DFT results

formula  space group  system  method  remark  result  measured
Au4Zn3Cd  R-3m  -  DFT-PBE  doubtful: it includes the strain energy of another functional's geometry  E_mix (ref. AuCd and AuZn, both R-3m) 20.86 meV/atom  -
Y2TaNbO8  Immm  -  AM05  -  me* 1.01 m₀  -
TiWS2Se2  -  ultrathin sheet  optB86b-vdW  -  density of electronic states g(E) within roughly 0.4 eV on either side of the Fermi level 0.470 states/eV per atom  -
SrNiO2  Cmcm  (001) surface, 3.7-Å-thick slab  DFT (LDA)  -  workfunction 3.24 eV  -
AuGa2  Fm-3m  (111) surface, 10.5-Å-thick slab  PBEsol+D3  -  workfunction 4.32 eV  -
HfZrS2Se2  Cm  ultrathin sheet, thickness of 2 layers  r2SCAN+D3(BJ)  doubtful  EA 5.21 eV  -
PdSn  Pnma  (100) surface, 9.1-Å-thick slab  DFT-PBEsol  -  workfunction 4.40 eV  -
fcc Cu  -  (111) surface, 16.5-Å-thick slab  r2SCAN+D3(BJ)  doubtful: it includes the strain energy of another functional's geometry  specific surface energy 2.06 J m⁻²  Cu (Fm-3m): mean surface energy = 1.725 J/m² (crystal-vapor)